AlN (P63mc), ordered alloy with C on 1 of 8 Al sites, wurtzite structure, neutral Al7CN8 cell of symmetry P3m1, in tension along [0001], other stresses relaxed by r2SCAN (remark: not checked against measurements; the pure host may fail in another way; run without spin, though a magnetic state lies lower at the highest stress; earlier instabilities weren't tested) => Δσ_ideal/σ_ideal(pure host) -41.5 %